* zincblende ZnSe (space group F-43m), H-H pair (H_{i}–H_{i}), charge state 0, D_2d symmetry: PBEsol at r²SCAN's lattice H-H bond distance at the defect in a 64-site cell with one k-point 0.773 Å
* hexagonal La2O3 (space group P-3m1), H-H pair (H_{i}–H_{i}), C_2h configuration in charge state 0: RPBE at r²SCAN's lattice H-H bond distance at the defect site 0.750 Å